{"compound": "reaction Rh(EtCp)(cod)* → Rh(cod)* + (EtCp)* on Rh(211) precovered with 11.2 H per nm²", "system": "1.78 nm² cell, cod: 1,5-cyclooctadiene", "method": "optB88-vdW//rev-vdW-DF2", "remark": "the same calculation in rev-vdW-DF2 missed its lab check on clean surfaces' barriers; an adsorbate's ring lies on the surface, and has nearly left its metal", "energy barrier for the surface reaction from the adsorbed initial state [eV]": 0.24}
{"compound": "bond scission in HCOOH* to give HCO* and OH* on Mo(321) with a pre-existing CO adlayer of density 9.0 nm⁻²", "system": "lateral cell area: 1.11 nm²", "method": "rev-vdW-DF2", "remark": "this method missed its lab check on clean surfaces' barriers; the surface itself rearranges; the layer has a lower arrangement that the search missed; the barrier may be too high, as the path starts above the reactants' lowest state; the layer rearranges into a higher form than its reference, and a lower one may exist; the search may have missed a lower arrangement of the layer", "energy barrier for the surface reaction from the adsorbed initial state [eV]": 0.43}
{"compound": "CF_ads → C_ads + F_ads on Ru(0001) (N precoverage = 5.9 nm⁻²)", "system": "lateral cell area: 1.02 nm²", "method": "RPBE//rev-vdW-DF2", "energy barrier for the surface reaction from the adsorbed initial state [eV]": 1.68, "ETS − E(separately adsorbed products) [eV]": 1.09, "ΔEa,app (covered − clean), with gas-phase reference states [eV]": 1.16}
{"compound": "CH3CH2OH* → CH3CHOH* + H* on Ir(111) at a MeCp precoverage of 1.9 nm⁻²", "system": "lateral cell area: 1.61 nm²", "method": "RPBE//rev-vdW-DF2", "remark": "the reactant is unbound in this method, so this means little", "energy barrier for the surface reaction from the adsorbed initial state [eV]": 0.71}
{"compound": "elementary step CH3CCHC(CH3)O* → CH3CCHCCH3* + O* on the Al/Cu-terminated θ-CuAl2(101) surface", "method": "RPBE//rev-vdW-DF2", "remark": "the surface itself rearranges", "energy barrier for the surface reaction from the adsorbed initial state [eV]": 0.27}
{"compound": "the reaction Al(N(CH3)2)2Cl* → Al(N(CH3)2)2* + Cl* on Al-terminated NiAl(100)", "method": "r2SCAN+rVV10//rev-vdW-DF2", "remark": "the same calculation in rev-vdW-DF2 missed its lab check", "energy barrier for the surface reaction from the adsorbed initial state [eV]": 0.86, "Ea,app (from the gas-phase reactant) [eV]": -2.96}